Simulation summary

Formula	Space group	Case	Method	Remark	Substitution energy [eV]
Sn<sub>3</sub>PtS<sub>7</sub>Se	#8	Sb<sub>S</sub> center (site 4 of 5), site fraction 1/14	HSE06	doubtful: it includes the strain energy of another functional's geometry	1.68
Sb2SeTe2	P-1	I substituting for Se (6-fold site), 1 in 6	rev-vdW-DF2	doubtful: it includes the strain energy of another functional's geometry	0.22
MoO3-II	P21/m	Zr substituting for Mo, 1 in 8	rVV10	-	0.41
La2Ni3CuAs4	P-4m2	Au substituting for Cu, 1 in 4	PBEsol	-	0.39
CaYRh4Ge4	P4/mmm	Sc substituting for Y, 1 in 4	PET-OMAD-S (machine-learned potential)	-	0.72
Be2Zn2STe3	P-4m2	Cu substituting for Be, 1 in 8	r2SCAN	-	1.03
In<sub>7</sub>PAsSb<sub>5</sub>	#1	Bi<sub>Sb</sub> center (site 4 of 5), site fraction 1/10	optB88-vdW	doubtful: it includes the strain energy of another functional's geometry	0.34
Sn<sub>3</sub>SeTe<sub>2</sub>	#164	S<sub>Se</sub> center, site fraction 1/4	r²SCAN+rVV10	doubtful: it includes the strain energy of another functional's geometry	-0.09